Calculations on the Si vacancy at the Si core of the Frank partial of vacancy type in SiC in P63mc (4H polytype, b = 1/4[0001], line direction ⟨11-20⟩, fault plane (0001), lowest-energy core found, one defect every 12.3 Å along the line) with HSE06 on r2SCAN geometries (remark: the same calculation in r2SCAN missed its lab check in Si; a neighbour fills the vacancy at the core or in the bulk) yield a binding energy to the dislocation (positive if they attract, charge +1) of 3.50 eV, a binding energy to the dislocation (positive if they attract, charge +2) of 3.38 eV, a binding energy to the dislocation (positive if they attract, charge -1) of 3.73 eV and a binding energy to the dislocation (positive if they attract, charge -2) of 4.00 eV. With dielectric-dependent r2SCAN hybrid on r2SCAN geometries, we obtain for Cu_i at the 90° Shockley partial in Si in Fd-3m (Burgers vector 1/6⟨112⟩, line along ⟨110⟩, glide plane (111), core structure: glide set, with the double-period reconstruction, one defect per 15.4 Å of line) (remark: the same calculation in r2SCAN missed its lab check) a binding energy to the dislocation (positive if they attract, charge +1) of 0.38 eV. With HSE06 on r2SCAN geometries, we obtain for substitutional Ti on the Ga site at a pure-screw threading dislocation (b = c) in GaN in P63mc (b = [0001], u = [0001], lowest-energy core of those found, linear defect density 1/(10.4 Å)) (remark: the same calculation in r2SCAN missed its lab check in Si) a binding energy to the dislocation (positive if they attract, charge +1) of 0.96 eV. With HSE06 on r2SCAN geometries, we obtain for Cu interstitial at the Ga-core 30° Shockley partial dislocation in GaAs in F-43m (Burgers vector 1/6⟨112⟩, line along ⟨110⟩, glide plane (111), core structure: glide set, with its core atoms paired along the line, one defect per 16.0 Å of line) (remark: the same calculation in r2SCAN missed its lab check in Si; includes the potential of a charged line, which depends on the cell) a binding energy to the dislocation (positive if they attract, charge +1) of 0.66 eV.